DFT results

HISS + one-dimensional multiphonon theory with HSE06 coupling run on 3C-gallium phosphide, O dopant on a P site (OP), total magnetic moment 0 μB for q = +1 and 1 μB for q = 0 (remark: this level is far from its measurements; other routes probably dominate; such values missed their lab check badly, and real capture can be far faster) finished: hole trapping cross-section at 300 K, direct multiphonon mechanism, trap charge 0 before capture = 2.6e-24 cm²
r²SCAN+rVV10 run on LaCl₃ (101̄0), reaction La* + Cl* + CH4(g) → La(CH3)* + HCl(g) at a top La atom (originally bonded to 8 Cl), lateral cell area of 1.96 nm² (remark: not checked against measurements) finished: reaction energy of the ligand's uptake = 2.96 eV
scalar-relativistic r²SCAN run on Tc–In pair (neutral atoms, isolated), vs. E_cm, classical scattering on the repulsive part of V(r), lowest state found (remark: not checked against measurements) finished: cross section for momentum transfer at an energy of 100 eV = 5.23 Å², cross section for momentum transfer at an energy of 300 eV = 3.29 Å², cross section for momentum transfer at an energy of 1000 eV = 1.86 Å², cross section for momentum transfer at an energy of 3000 eV = 1.02 Å²
DFT (PBEsol) run on a 3-atom Ru cluster on bare RuO2(110), lowest form found, unreacted with the surface (remark: the same calculation in r2SCAN+rVV10 missed its lab check; rests on an intact structure that is metastable against reacting with the surface; the slab's magnetism may be an artefact) finished: energy gain per atom on clustering of isolated adatoms (positive if clustering is favorable) = 0.99 eV, energy to remove one atom from the cluster as an isolated adatom = 1.56 eV, per-atom energy with the bulk metal as zero = 2.08 eV, binding energy per atom relative to free atoms (positive = bound) = 5.69 eV
DFT (r2SCAN) run on amorphous In-Ga-Zn oxide (In:Ga:Zn = 10:1:1), metal with a share of the trapped electrons at an O vacancy (charge 0) (remark: such values missed their lab check, which had only other elements; a learned potential made the glass; most sites may ionize in a larger cell; some sites include a lasting rearrangement of the glass) finished: site-averaged magnitude of C_Q for ¹¹⁵In coordinated to 5 O (9 sites) = 159 MHz
HSE06 on r²SCAN+rVV10 geometries run on antipolar orthorhombic Pbca ZrO₂ with a lutetium cation fraction of 12.5% and a compensating oxygen-vacancy concentration of 3.12% of O sites, zero pressure, one Zr₂₈Lu₄O₆₂ SQS (remark: not checked against measurements) finished: energy referenced to the polar Pca21 structure = -7.2 meV per formula unit
B2GP-PLYP-D3(BJ)//ωB97X-D3(BJ) run on Cl⁻ formation from gaseous SiH₂ClI by electron-induced ion-pair dissociation, leaving SiH₂I⁺ (remark: not checked against measurements) finished: thermodynamic energy threshold E_thr at 0 K = 8.58 eV
PBEsol ΔSCF on HSE06 geometries run on HfO2/SiO2 on Si(001) (model 2), Si atom (bonded to 4 O at 1.60 to 1.63 Å; 2.2 Å into the amorphous SiO2 from the Si/SiO2 interface at the channel's lower face) in a stack (remark: atoms' shifts narrowly missed their lab check; one small model of the interface; the frozen core made Si's shifts 12% too large in test molecules; includes this model's interface dipole) finished: core-level shift (CLS) of Si 2p from its mean binding energy at interior sites of the silicon layer = 3.40 eV, Si 2p binding-energy shift in the initial-state approximation, referenced to the mean line inside the silicon = 1.43 eV, core-hole screening contribution to the Si 2p shift with respect to the average line inside the elemental silicon = 1.97 eV
DFT (r2SCAN) run on Al-doped monoclinic ZrO₂ (P21/c) with Al on 6.25% of cation sites and charge-compensating vacancies on 1.56% of O sites, film constrained in plane to the (001) net of the polar phase, biaxially strained by -2%, own lowest-energy orientation, alloy modeled by one Zr₃₀Al₂O₆₃ SQS (remark: not checked against measurements) finished: calculated band-gap energy (counting any defect levels) = 4.14 eV
r²SCAN+rVV10 run on Au substituting for Mo in free-standing monolayer 2H-MoTe₂ finished: equilibrium charge state at midgap = 0.00 e
optB88-vdW//rev-vdW-DF2 run on TaF₂ on Al-terminated Al₃Ta(110) (remark: the same calculation in rev-vdW-DF2 missed its lab check) finished: formation energy referenced to solid Ta and gas-phase HF and H₂ = -2.25 eV
r²SCAN + T-matrix and Boltzmann transport run on boron nitride (F4̄3m, cubic), Zr dopant on a B site (ZrB), defect charge +1, carrier-phonon scattering not included (remark: this method missed its lab check on dopants that give free carriers; the defect's scattering is probably a little low) finished: defect concentration giving Δκ_L/κ_L,0 = −10% at 300 K = 2.5e+18 cm^-3, defect concentration giving Δκ_L/κ_L,0 = −50% at 300 K = 4.1e+19 cm^-3
rev-vdW-DF2 run on AlCl₃/Ru(0001), clean surface, molecularly adsorbed at 0.99 per nm² (remark: at best metastable, as a reacted form is lower in r2SCAN+rVV10) finished: minimum Al-Ru distance between adsorbate Al and surface Ru = 2.49 Å
r²SCAN+rVV10 run on W(NtBu)2(NMe2)2 adsorbed on bare C54-TiSi2(001), molecularly adsorbed at 0.64 per nm² (remark: partly dissociated, with a bond stretched by over 18%; the thin slab distorts; the surface is metastable, as it has a lower form; a bond of the surface opens) finished: deformation energy of the substrate = 0.85 eV, adsorbate contribution to the deformation energy = 5.64 eV, interaction energy (E_int) of the distorted fragments, adsorbate and surface = -9.98 eV, E_c^nl contribution to E_ads = -1.33 eV
TASK on r²SCAN geometries run on heavily cadmium-doped InAs (F-43m, 1.1×10²¹ dopant atoms/cm³ on 6.25% of the indium sites), ordered neutral dopants, r2SCAN+rVV10 lattice parameters of the pristine host, spin-orbit coupling neglected (remark: not checked against measurements) finished: VBM position above E_F = 0.270 eV, height of the conduction-band minimum (CBM) above the Fermi energy = 0.942 eV
r²SCAN ΔSCF run on β-silicon nitride (P6₃/m, hexagonal), O–O complex (Oᵢ–Oᵢ), charge 0, on the N site with 3 Si at 1.73 to 1.74 Å, atom: O with 2 Si at 1.61 to 1.71 Å, part of the defect (remark: such values missed their lab check) finished: O 1s XPS chemical shift vs. O on the N site (q = +1) = -3.18 eV, initial-state O 1s binding-energy shift with respect to the O_N defect with charge +1 = -3.10 eV, final-state component of the O 1s CLS (vs. O_N with q = +1) = -0.08 eV